{"compound": "SnPtS4", "space_group": "P2/m", "system": "at 2 GPa", "method": "r2SCAN meta-GGA", "theoretical direct band gap [eV]": 0.876}
{"compound": "Al2NP", "space_group": "Amm2", "method": "HSEsol", "theoretical direct band gap [eV]": 0.475}
{"compound": "Hf2ZrTiO8", "space_group": "P-42m", "method": "HSEsol", "theoretical direct band gap [eV]": 5.103}
{"compound": "RuFe3C4", "space_group": "R3", "system": "sheared by +2.25% between the [11-20] and [1-100] axes", "method": "DFT (PBE)", "theoretical direct band gap [eV]": 0.481}